intermetallic Y2Pt9Zn in P4/mmm / r2SCAN / ħω_p (intraband, unscreened) 4.16 eV / minimum principal-axis bare plasma energy ħω_p,min 3.21 eV / opaque-surface solar absorptance α_sol 40 % / visible light transmission (VLT) through a 10 nm film 13 % / width of the hyperbolic region 0.00 eV / average interband ε₂ between 800 and 2500 nm 36
La2GeSi3 in Pmm2 / r2SCAN / ħω_p (intraband, unscreened) 5.25 eV / minimum principal-axis bare plasma energy ħω_p,min 3.76 eV / first (lowest) plasmon energy 13.81 eV / localised surface plasmon Q factor (−ε1/ε2) for 633 nm light 0.59 / opaque-surface solar absorptance α_sol 36 % / visible light transmission (VLT) through a 10 nm film 30 %
NiCu in Cmmm / r2SCAN / ħω_p (intraband, unscreened) 5.71 eV / minimum principal-axis bare plasma energy ħω_p,min 5.36 eV / localised surface plasmon Q factor (−ε1/ε2) for 633 nm light 0.60 / opaque-surface solar absorptance α_sol 31 % / visible light transmission (VLT) through a 10 nm film 26 % / width of the hyperbolic region 0.00 eV
HfZrIn2 in Cmmm / r2SCAN / ħω_p (intraband, unscreened) 5.04 eV / minimum principal-axis bare plasma energy ħω_p,min 4.12 eV / first (lowest) plasmon energy 14.18 eV / opaque-surface solar absorptance α_sol 47 % / visible light transmission (VLT) through a 10 nm film 28 % / width of the hyperbolic region 0.00 eV
intermetallic PtCu3Zn in C2/m / r2SCAN / ħω_p (intraband, unscreened) 6.79 eV / minimum principal-axis bare plasma energy ħω_p,min 6.41 eV / localised surface plasmon Q factor (−ε1/ε2) for 633 nm light 0.81 / opaque-surface solar absorptance α_sol 27 % / visible light transmission (VLT) through a 10 nm film 33 % / width of the hyperbolic region 0.00 eV
Sr2MgPd3Al4 in P-4m2 / r2SCAN / ħω_p (intraband, unscreened) 5.07 eV / minimum principal-axis bare plasma energy ħω_p,min 3.68 eV / first (lowest) plasmon energy 12.63 eV / localised surface plasmon Q factor (−ε1/ε2) for 633 nm light 1.6 / opaque-surface solar absorptance α_sol 26 % / visible light transmission (VLT) through a 10 nm film 45 %
intermetallic Sr2Pt2Ag in Immm / r2SCAN / ħω_p (intraband, unscreened) 4.20 eV / minimum principal-axis bare plasma energy ħω_p,min 3.33 eV / first (lowest) plasmon energy 7.21 eV / opaque-surface solar absorptance α_sol 52 % / visible light transmission (VLT) through a 10 nm film 36 % / width of the hyperbolic region 0.00 eV
ScRu2Sn in Fm-3m / r2SCAN / ħω_p (intraband, unscreened) 3.91 eV / first (lowest) plasmon energy 14.31 eV / opaque-surface solar absorptance α_sol 50 % / visible light transmission (VLT) through a 10 nm film 27 % / average interband ε₂ between 800 and 2500 nm 21
Pd3S (palladium sulfide) in Cmcm / r2SCAN / ħω_p (intraband, unscreened) 2.83 eV / minimum principal-axis bare plasma energy ħω_p,min 2.21 eV / first (lowest) plasmon energy 17.17 eV / localised surface plasmon Q factor (−ε1/ε2) for 633 nm light 0.46 / opaque-surface solar absorptance α_sol 45 % / visible light transmission (VLT) through a 10 nm film 40 %
Ce6Mg23Si in Fm-3m / r2SCAN / ħω_p (intraband, unscreened) 1.99 eV / first (lowest) plasmon energy 11.15 eV / localised surface plasmon Q factor (−ε1/ε2) for 633 nm light 0.41 / opaque-surface solar absorptance α_sol 34 % / visible light transmission (VLT) through a 10 nm film 25 % / average interband ε₂ between 800 and 2500 nm 55
intermetallic HfPd14In in P4/mmm / r2SCAN / ħω_p (intraband, unscreened) 4.24 eV / minimum principal-axis bare plasma energy ħω_p,min 3.80 eV / localised surface plasmon Q factor (−ε1/ε2) for 633 nm light 0.41 / opaque-surface solar absorptance α_sol 34 % / visible light transmission (VLT) through a 10 nm film 23 % / width of the hyperbolic region 0.00 eV
intermetallic Au5Al2Bi in Immm / r2SCAN / ħω_p (intraband, unscreened) 6.34 eV / minimum principal-axis bare plasma energy ħω_p,min 4.62 eV / first (lowest) plasmon energy 11.23 eV / localised surface plasmon Q factor (−ε1/ε2) for 633 nm light 0.68 / opaque-surface solar absorptance α_sol 27 % / visible light transmission (VLT) through a 10 nm film 20 %
Y6IrS5 (yttrium iridium sulfide) in C2/m / r2SCAN / ħω_p (intraband, unscreened) 2.30 eV / minimum principal-axis bare plasma energy ħω_p,min 2.02 eV / first (lowest) plasmon energy 12.75 eV / localised surface plasmon Q factor (−ε1/ε2) for 633 nm light 0.07 / opaque-surface solar absorptance α_sol 57 % / visible light transmission (VLT) through a 10 nm film 55 %
intermetallic Nb5In2 in C2/m / r2SCAN / ħω_p (intraband, unscreened) 2.82 eV / minimum principal-axis bare plasma energy ħω_p,min 2.30 eV / first (lowest) plasmon energy 18.46 eV / opaque-surface solar absorptance α_sol 41 % / visible light transmission (VLT) through a 10 nm film 20 % / width of the hyperbolic region 0.00 eV
Ni21Zn2B20 (nickel zinc boride) in I4/mmm / r2SCAN / ħω_p (intraband, unscreened) 1.97 eV / minimum principal-axis bare plasma energy ħω_p,min 1.80 eV / first (lowest) plasmon energy 21.97 eV / opaque-surface solar absorptance α_sol 50 % / visible light transmission (VLT) through a 10 nm film 29 % / width of the hyperbolic region 0.00 eV
intermetallic CaY2Rh9 in R-3m / r2SCAN / ħω_p (intraband, unscreened) 3.68 eV / minimum principal-axis bare plasma energy ħω_p,min 3.00 eV / first (lowest) plasmon energy 9.93 eV / localised surface plasmon Q factor (−ε1/ε2) for 633 nm light 0.45 / opaque-surface solar absorptance α_sol 32 % / visible light transmission (VLT) through a 10 nm film 17 %